Computed values

* half-Heusler YNiBi in F-43m, cubic, +2% (001) biaxial strain, out-of-plane dimension fixed: PET-OMat-S+D3(BJ) (machine-learned potential) strain energy 11.37 meV atom⁻¹, mean in-plane stress σ_∥ (positive = tensile) 3.967 GPa